Calculated properties

When the reaction H(surface) + 1/2 I2(g) → I(surface) + 1/2 H2(g) on (2×1) Si(100) with H on every dimer atom, one each, after 1.7 nm⁻² of the H is displaced by I (A = 1.18 nm² per surface cell) is calculated with r2SCAN+rVV10 (remark: this method missed its lab check on metals), the mean reaction energy (from zero up to this coverage) is -1.01 eV. When migration of the Mg_Ti–V_Ti pair in α-titanium (path: the lowest for long-range travel within one plane) is calculated with PBEsol (remark: a rival form or path lies close; it may have changed its form; this method missed its lab check), the migration barrier at +1% strain under uniaxial stress along [100] in the most favourable orientation is 0.549 eV. When the reaction OH* + AcOH → OAc* + H2O (AcOH = acetic acid) on amorphous Ta2O5 surface with an OH density of 4.7 nm⁻² (slab cell with a surface area of 1.27 nm²) is calculated with rev-vdW-DF2//r2SCAN+rVV10 (remark: r2SCAN+rVV10 missed its lab check on barriers; an approximate top, which may be no true saddle; one patch of a glass that a learned potential made; the slab has a lower form), the activation barrier (from the adsorbed state) is 0.32 eV and the transition-state energy (relative to the separated reactants) is -1.10 eV. We ran r2SCAN+rVV10 on (cyclopentadienyl)tris(dimethylamido)hafnium adsorbed on a full inhibitor layer of (dimethylamino)trimethylsilane (bound by SiMe3(NMe2) + H* → SiC3H9* + C2H7N; 2.5 per nm²), less one molecule per cell, on amorphous HfO2 surface with an OH density of 6.7 nm⁻² (slab cell with a surface area of 1.19 nm²) (remark: one patch of a glass that a learned potential made) and found that its shortest distance from the molecule's Hf to an inhibitor's H is 3.14 Å, its height of the precursor's Hf above the undisturbed layer's top heavy atom is -0.4 Å and its net Bader charge of the adsorbed molecule is 0.02 e. When the bond scission of adsorbed RuO2 that gives RuO* and O* on ruthenium (10-15) is calculated with RPBE//rev-vdW-DF2 (remark: this method puts whole depositions too far uphill), the reaction energy (each species adsorbed separately) is -0.62 eV. When substitutional Cu in platinum is calculated with RPBE (remark: the same calculation in PBEsol missed its lab check), the isotropic principal value of the elastic dipole (positive if it expands the crystal) is -4.4 eV. When the breaking of the Si-N bond by OH⁻(aq) in SiN_x modeled as the cluster Si(NH2)2F-NHSiH3 (1 further explicit water, etchant at 1 mol/L, associative path) is calculated with PBE0-D3(BJ)/SMD//B3LYP-D4 (remark: this method missed its lab check; in ωB97M-V/SMD it lies below a neighboring minimum, so is no barrier from that side; with so few waters the separated reactants lie too high, so the etchant seems too reactive), the Gibbs energy of the second transition state relative to the separated reactants (H transfer, 25 °C) is 14.6 kJ/mol and the Gibbs energy of the third transition state relative to the separated reactants (Si-N breaks and H transfer, 25 °C) is 18.0 kJ/mol. When the gas-phase reaction Si(NHEt)(OMe)3 → Si(NH2)(OMe)3 + C2H4 is calculated with transition-state theory on CCSD(T)//PBE0-D3(BJ) (remark: not checked against measurements), the log10 of the high-pressure rate constant in s⁻¹ (200 °C) is -20.3, the log10 of the high-pressure rate constant in s⁻¹ (300 °C) is -14.4 and the log10 of the high-pressure rate constant in s⁻¹ (400 °C) is -10.3. When the aqueous cleavage of the Ti-N bond of Ti(NH2)3-NHTi(NH2)3 (a cluster model of a nitrogen-rich nitride of Ti) by F⁻ (3 additional explicit waters, etchant concentration 1 mol/L, via initial coordination of the entering group to the metal) is calculated with PBE0-D3(BJ)/SMD//B3LYP-D4 (remark: this method missed its lab check; includes the metal's uptake of water; the metal may hold too few waters; forms with a further bridge, which can be much lower, were left out), the Gibbs energy of the reactant complex relative to the separated reactants (25 °C) is -249.4 kJ/mol, the Gibbs energy of the first transition state relative to the separated reactants (Ti-F forms, 25 °C) is -231.9 kJ/mol, the Gibbs energy of the intermediate relative to the separated reactants (with the bond whole and a new group other than water on the metal, 25 °C) is -277.8 kJ/mol and the Gibbs energy of the product complex relative to the separated reactants (25 °C) is -265.9 kJ/mol. We ran HSE06 (relaxed in HSE06) + transition-state theory with r2SCAN prefactors on an O vacancy that has trapped two H in amorphous In–Ga–Zn oxide of composition In:Ga:Zn = 1:2:1 (per-site values, averaged) (remark: a learned potential made the glass; not checked against measurements; a larger cell would probably lower r2SCAN's barrier at some sites) and found that its log10 of the lowest-barrier hop's rate per second (charge 0, from two H on metals to H2, at 100 °C) is -3.4, its log10 of the lowest-barrier hop's rate per second (charge 0, from two H on metals to H2, at 250 °C) is 1.3 and its log10 of the lowest-barrier hop's rate per second (charge 0, from two H on metals to H2, at 400 °C) is 3.9. When the gas-phase reaction Al(CH3)3 + cyclo[OSiH2OSiH2] → Al(OSiH2OSiH2CH3)(CH3)2 (second reactant: a molecular model of a siloxane ring of two Si; surface modeled: silica) is calculated with ωB97X-D3(BJ) (remark: the new group bends back onto the metal, which a surface may not allow), the Al-C distance (broken bond, in the product) is 3.88 Å, the Al-C Mayer bond order (broken bond, in the product) is 0.00, the Al-O distance (new bond in the product) is 1.73 Å, the Al-O Mayer bond order (new bond in the product) is 1.00, the Si-C distance (new bond in the product) is 1.85 Å and the Si-C Mayer bond order (new bond in the product) is 1.15. When the gas-phase reaction WCl5(NH2) → WCl4(NH2) + Cl is calculated with a collision-limit estimate on ωB97M-V//PBE0-D3(BJ) (remark: not checked against measurements), the log10 of an upper bound on the high-pressure rate constant in s⁻¹ (200 °C) is -1.2, the log10 of an upper bound on the high-pressure rate constant in s⁻¹ (300 °C) is 2.0 and the log10 of an upper bound on the high-pressure rate constant in s⁻¹ (400 °C) is 4.2. When the transfer of an hfac ligand from adsorbed Zn(C2H5)(hfac) to the Ir(111) surface to leave adsorbed Zn(C2H5) (hfac: hexafluoroacetylacetonate) is calculated with harmonic transition-state theory on RPBE//rev-vdW-DF2 (remark: the reactant is unbound in this method, so this means little), the log10 of the forward rate constant in s⁻¹ (200 °C) is 10.9, the log10 of the forward rate constant in s⁻¹ (300 °C) is 11.3 and the log10 of the forward rate constant in s⁻¹ (400 °C) is 11.7. When a C atom (bonded to 2 H, N and C; C-N 1.46 Å, C-C 1.52 Å) of intact adsorbed SiH3(NEt2) on bare RuAl(110) (coverage 1.00 per nm²) is calculated with PBEsol ΔSCF on r2SCAN+rVV10 geometries (remark: not checked against measurements; at best metastable, as a reacted form is lower), the core-level C 1s binding-energy shift (relative to C bonded to 2 H, N and C in gaseous SiH3(NEt2), after adding the adsorbate-free surface's work function) is -1.03 eV. We ran PBEsol on ruthenium monosilicide (Pm-3m) (under uniaxial tension along [110], all other stress components relaxed) and found that its true tensile stress (at 1% tensile strain) is 2.42 GPa, its true tensile stress (at 2.5% tensile strain) is 6.30 GPa and its true tensile stress (at 5% tensile strain) is 12.7 GPa. We ran r2SCAN+rVV10//rev-vdW-DF2 on cyclo[CH(SiCl2)CHCHCHCH](ads) → C5H5(ads) + SiCl2(ads) over Ni/Si-terminated NiSi (111) (remark: not checked against measurements) and found that its reaction energy (each species adsorbed separately) is -0.24 eV. When the gas-phase dissociative electron attachment e⁻ + MoCpF → MoF⁻ + Cp is calculated with CCSD(T)//ωB97X-D3(BJ) (remark: not checked against measurements; some of this molecule's thresholds have a large triples correction; a ground state's spin is unsure), the thermochemical threshold energy at 0 K is 3.23 eV. When gaseous GeMe2Et (name: ethyldimethylgermanium) is calculated with ωB97M-V without VV10//ωB97X-D3(BJ), the dipole moment is 0.55 D. We ran PBEsol on the band of the Si-N stretch of NH2 bonded to Si (mixed with the motion of the slab's own bonds; 7 modes per cell) on (101)-oriented alpha-cristobalite SiO2 with 4.9 surface NH2 sites per nm² (A_cell = 1.6 nm²) (remark: not checked against measurements; one of several forms of this termination; rough, from few k-points) and found that its infrared intensity (per cell, summed over both in-plane directions) is 150 km/mol. We ran transition-state theory on r2SCAN+rVV10 (no better than guessing on published processes) on the initial uptake of dichlorobis(cyclopentadienyl)hafnium with no inhibitor on bare Cu(111) vs. AlN(0001) with θ(NH2) = 0.75 and θ(NH3) = 0.25 per top Al atom (partial pressure of the precursor: 10 Pa) (remark: this method missed its lab check on sticking probabilities; first steps on ideal surfaces, not a film's selectivity; the limits are for a further step that takes 1 s or no time; this approach missed its lab check on selectivity; uptake on AlN may be too high; uptake on Cu(111) may be too high) and found that its lower limit of log10 of the uptake rate on Cu(111) over that on AlN (150 °C) is 16.5, its lower limit of log10 of the uptake rate on Cu(111) over that on AlN (250 °C) is 11.2, its lower limit of log10 of the uptake rate on Cu(111) over that on AlN (350 °C) is 9.2, its upper limit of log10 of the uptake rate on Cu(111) over that on AlN (150 °C) is 19.7, its upper limit of log10 of the uptake rate on Cu(111) over that on AlN (250 °C) is 16.5 and its upper limit of log10 of the uptake rate on Cu(111) over that on AlN (350 °C) is 14.3. We ran HSE06 on a V_O–N complex (2 N in place of 2 O next to the vacancy) near the a-SiO2/a-InGaZnO4 interface in model 2 (at a depth of 2.3 Å in amorphous InGaZnO4 from interface 1) (remark: one site in one model; its depth differs with its charge) and found that its net spin moment (charge state +3) is 1 μB and its largest Hirshfeld spin of one atom, on N (charge state +3) is 0.47 μB. When O-site F in anatase titanium(IV) oxide (I4_1/amd) (energetically preferred configuration in each charge state) is calculated with HSE06 (remark: not checked against measurements), the relaxation volume (charge +1, Fermi level at the valence band top) is 2.2 Å³, the relaxation volume (charge +1, Fermi level at the conduction band bottom) is 1.9 Å³, the slope of the formation energy with tensile biaxial strain in the (001) plane (charge +1, Fermi level at the valence band top) is -14 meV/%, the slope of the formation energy with tensile strain under uniaxial stress along [100] (charge +1, Fermi level at the valence band top, minimum over orientations) is -10 meV/% and the slope of the formation energy with tensile strain under uniaxial stress along [100] (charge +1, Fermi level at the valence band top, maximum over orientations) is -1 meV/%. When Te-site F in alpha-diarsenic tritelluride (C2/m) (4i Wyckoff site, 3 As neighbours, mean distance 2.82 Å) is calculated with DD-RSH-CAM (remark: this method missed its lab check), the highest stable charge is 1 e and the lowest stable charge is -1 e. We ran RPBE//r2SCAN+rVV10 on the removal of one surface atom as InF3(g) on fluorinated In2O3(111) in the bixbyite structure, with 3.4 bridging F nm⁻², after replacing 0.6 O nm⁻² by 2 F each (A = 1.78 nm² per surface cell) (remark: not checked against measurements; an upper bound) and found that its removal energy (at the easiest site found, with any ligands taken from the surface) is 4.85 eV.